Simulation summary

Within rev-vdW-DF2, Cp adsorbed on Ir(111) precovered with 3.9 N per nm² (A = 1.03 nm²) is found to have a net Bader charge of the adsorbate of 0.02 e, an adsorption-induced work function change of -1.04 eV and a maximum harmonic vibrational wavenumber of the adsorbate of 3114 cm⁻¹.

Within rev-vdW-DF2, N2 adsorbed on Ru(0001) precovered with 1.3 dmpd per nm² (1.59 nm² cell, dmpd: 2,4-dimethylpentadienyl) is found to have a net Bader charge of the adsorbate of -0.30 e, an adsorption-induced work function change of 0.10 eV and a maximum harmonic vibrational wavenumber of the adsorbate of 2089 cm⁻¹.